Simulation summary

triclinic Re6Te3Se8 (P1) by DFT-HSE06 => calculated band-gap energy 0.8 eV